DFT results

Tl$_2$NiWS$_4$ (space group C2, monoclinic) was studied in a learned potential, on a structure that the potential relaxed and DFT didn't, where its volume by a learned potential, on a structure that it relaxed and DFT didn't equals 23.02 Å³ per atom, its formation energy by a learned potential, on a structure that it relaxed and DFT didn't equals -0.493 eV per atom and its energy above rivals by a learned potential, on a structure that it relaxed and DFT didn't equals 91 meV per atom.
Within a learned potential, on a structure that the potential relaxed and DFT didn't, Ca$_2$TaBN$_4$ (space group I$\bar{4}$, tetragonal) is found to have a volume by a learned potential, on a structure that it relaxed and DFT didn't of 12.70 Å³ per atom, a formation energy by a learned potential, on a structure that it relaxed and DFT didn't of -0.997 eV per atom and an energy above rivals by a learned potential, on a structure that it relaxed and DFT didn't of 328 meV per atom.
CuZn$_2$Al$_3$ (space group P4/mmm, tetragonal) was studied in a learned potential, on a structure that the potential relaxed and DFT didn't, where its volume by a learned potential, on a structure that it relaxed and DFT didn't equals 15.02 Å³ per atom, its formation energy by a learned potential, on a structure that it relaxed and DFT didn't equals -0.008 eV per atom and its energy above rivals by a learned potential, on a structure that it relaxed and DFT didn't equals 69 meV per atom.
Ni$_2$Be$_2$Si (space group P$\bar{3}$m1, trigonal) was studied in a learned potential, on a structure that the potential relaxed and DFT didn't, where its volume by a learned potential, on a structure that it relaxed and DFT didn't equals 10.84 Å³ per atom, its formation energy by a learned potential, on a structure that it relaxed and DFT didn't equals -0.237 eV per atom and its energy above rivals by a learned potential, on a structure that it relaxed and DFT didn't equals 196 meV per atom.
Within a learned potential, on a structure that the potential relaxed and DFT didn't, GaSi$_2$As (space group R3m, rhombohedral) is found to have a volume by a learned potential, on a structure that it relaxed and DFT didn't of 21.18 Å³ per atom, a formation energy by a learned potential, on a structure that it relaxed and DFT didn't of -0.173 eV per atom and an energy above rivals by a learned potential, on a structure that it relaxed and DFT didn't of 58 meV per atom.
Within a learned potential, on a structure that the potential relaxed and DFT didn't, Ba$_6$Ga$_2$N$_6$HBr (space group P1, triclinic) is found to have a volume by a learned potential, on a structure that it relaxed and DFT didn't of 23.68 Å³ per atom, a formation energy by a learned potential, on a structure that it relaxed and DFT didn't of -0.828 eV per atom and an energy above rivals by a learned potential, on a structure that it relaxed and DFT didn't of 52 meV per atom.
Within a learned potential, on a structure that the potential relaxed and DFT didn't, Ni$_3$Cu$_{12}$Si$_4$ (space group I$\bar{4}$3d, cubic) is found to have a volume by a learned potential, on a structure that it relaxed and DFT didn't of 11.54 Å³ per atom, a formation energy by a learned potential, on a structure that it relaxed and DFT didn't of -0.115 eV per atom and an energy above rivals by a learned potential, on a structure that it relaxed and DFT didn't of 62 meV per atom.
Within a learned potential, on a structure that the potential relaxed and DFT didn't, TaNi$_2$Te (space group Pmma, orthorhombic) is found to have a volume by a learned potential, on a structure that it relaxed and DFT didn't of 19.43 Å³ per atom, a formation energy by a learned potential, on a structure that it relaxed and DFT didn't of 0.074 eV per atom and an energy above rivals by a learned potential, on a structure that it relaxed and DFT didn't of 470 meV per atom.
LiPd$_2$Ag$_2$ (space group P6$_3$/mmc, hexagonal) was studied in a learned potential, on a structure that the potential relaxed and DFT didn't, where its volume by a learned potential, on a structure that it relaxed and DFT didn't equals 14.94 Å³ per atom, its formation energy by a learned potential, on a structure that it relaxed and DFT didn't equals -0.176 eV per atom and its energy above rivals by a learned potential, on a structure that it relaxed and DFT didn't equals 34 meV per atom.
In$_4$O$_3$ (space group R$\bar{3}$m, rhombohedral) was studied in a learned potential, on a structure that the potential relaxed and DFT didn't, where its volume by a learned potential, on a structure that it relaxed and DFT didn't equals 17.30 Å³ per atom, its formation energy by a learned potential, on a structure that it relaxed and DFT didn't equals -1.170 eV per atom and its energy above rivals by a learned potential, on a structure that it relaxed and DFT didn't equals 200 meV per atom.
Zr3N2Se (space group P63/mmc) was studied in a learned potential, on a structure that the potential relaxed and DFT didn't, where its volume by a learned potential, on a structure that it relaxed and DFT didn't equals 14.13 Å³ per atom, its formation energy by a learned potential, on a structure that it relaxed and DFT didn't equals -1.697 eV per atom and its energy above rivals by a learned potential, on a structure that it relaxed and DFT didn't equals 106 meV per atom.
Y3GaTe6 (space group Cmc21) was studied in a learned potential, on a structure that the potential relaxed and DFT didn't, where its volume by a learned potential, on a structure that it relaxed and DFT didn't equals 31.46 Å³ per atom, its formation energy by a learned potential, on a structure that it relaxed and DFT didn't equals -1.315 eV per atom and its energy above rivals by a learned potential, on a structure that it relaxed and DFT didn't equals 42 meV per atom.
Within a learned potential, on a structure that the potential relaxed and DFT didn't, TmSiO (space group R$\bar{3}$m, rhombohedral) is found to have a volume by a learned potential, on a structure that it relaxed and DFT didn't of 16.36 Å³ per atom, a formation energy by a learned potential, on a structure that it relaxed and DFT didn't of -2.361 eV per atom and an energy above rivals by a learned potential, on a structure that it relaxed and DFT didn't of 19 meV per atom.
Within a learned potential, on a structure that the potential relaxed and DFT didn't, Li2Rh2Pd (space group P63/mmc) is found to have a volume by a learned potential, on a structure that it relaxed and DFT didn't of 13.42 Å³ per atom, a formation energy by a learned potential, on a structure that it relaxed and DFT didn't of -0.133 eV per atom and an energy above rivals by a learned potential, on a structure that it relaxed and DFT didn't of 88 meV per atom.
TlYHf2Te6 (space group Cmc21) was studied in a learned potential, on a structure that the potential relaxed and DFT didn't, where its volume by a learned potential, on a structure that it relaxed and DFT didn't equals 35.01 Å³ per atom, its formation energy by a learned potential, on a structure that it relaxed and DFT didn't equals -1.025 eV per atom and its energy above rivals by a learned potential, on a structure that it relaxed and DFT didn't equals 54 meV per atom.
Ca$_2$MgZn$_4$ON$_4$ (space group P6$_3$/mmc, hexagonal) was studied in a learned potential, on a structure that the potential relaxed and DFT didn't, where its volume by a learned potential, on a structure that it relaxed and DFT didn't equals 12.26 Å³ per atom, its formation energy by a learned potential, on a structure that it relaxed and DFT didn't equals -0.879 eV per atom and its energy above rivals by a learned potential, on a structure that it relaxed and DFT didn't equals 64 meV per atom.
Within a learned potential, on a structure that the potential relaxed and DFT didn't, NbZnAl$_4$ (space group R3c, rhombohedral) is found to have a volume by a learned potential, on a structure that it relaxed and DFT didn't of 16.15 Å³ per atom, a formation energy by a learned potential, on a structure that it relaxed and DFT didn't of -0.140 eV per atom and an energy above rivals by a learned potential, on a structure that it relaxed and DFT didn't of 163 meV per atom.
Be$_5$Al$_3$B$_4$ (space group P$\bar{4}$3m, cubic) was studied in a learned potential, on a structure that the potential relaxed and DFT didn't, where its volume by a learned potential, on a structure that it relaxed and DFT didn't equals 9.62 Å³ per atom, its formation energy by a learned potential, on a structure that it relaxed and DFT didn't equals -0.054 eV per atom and its energy above rivals by a learned potential, on a structure that it relaxed and DFT didn't equals 38 meV per atom.
Within a learned potential, on a structure that the potential relaxed and DFT didn't, CrVBrClF4 (space group P2/m) is found to have a volume by a learned potential, on a structure that it relaxed and DFT didn't of 17.22 Å³ per atom, a formation energy by a learned potential, on a structure that it relaxed and DFT didn't of -2.403 eV per atom and an energy above rivals by a learned potential, on a structure that it relaxed and DFT didn't of 70 meV per atom.
Tc2CuIn8 (space group P4/mmm) was studied in a learned potential, on a structure that the potential relaxed and DFT didn't, where its volume by a learned potential, on a structure that it relaxed and DFT didn't equals 22.28 Å³ per atom, its formation energy by a learned potential, on a structure that it relaxed and DFT didn't equals -0.022 eV per atom and its energy above rivals by a learned potential, on a structure that it relaxed and DFT didn't equals 17 meV per atom.
Within a learned potential, on a structure that the potential relaxed and DFT didn't, InSn$_2$AsTe$_2$ (space group P$\bar{3}$m1, trigonal) is found to have a volume by a learned potential, on a structure that it relaxed and DFT didn't of 27.56 Å³ per atom, a formation energy by a learned potential, on a structure that it relaxed and DFT didn't of -0.239 eV per atom and an energy above rivals by a learned potential, on a structure that it relaxed and DFT didn't of 81 meV per atom.
Within a learned potential, on a structure that the potential relaxed and DFT didn't, Nb$_4$Pb$_3$Te (space group P4/nmm, tetragonal) is found to have a volume by a learned potential, on a structure that it relaxed and DFT didn't of 23.50 Å³ per atom, a formation energy by a learned potential, on a structure that it relaxed and DFT didn't of -0.103 eV per atom and an energy above rivals by a learned potential, on a structure that it relaxed and DFT didn't of 35 meV per atom.
MgCuZn2 (space group Cmcm) was studied in a learned potential, on a structure that the potential relaxed and DFT didn't, where its volume by a learned potential, on a structure that it relaxed and DFT didn't equals 15.65 Å³ per atom, its formation energy by a learned potential, on a structure that it relaxed and DFT didn't equals -0.077 eV per atom and its energy above rivals by a learned potential, on a structure that it relaxed and DFT didn't equals 75 meV per atom.